formula	case	functional	remark	segregation energy from the same sort of site in bulk NiAl (negative if bound) at the most stable site [eV]
Co substituting for Ni at the Σ3 (112)[1-10] symmetric tilt grain boundary in CsCl-type NiAl	1.24 solute atoms per nm²	RPBE	not checked against measurements; the solute's site lies off the boundary plane	-0.02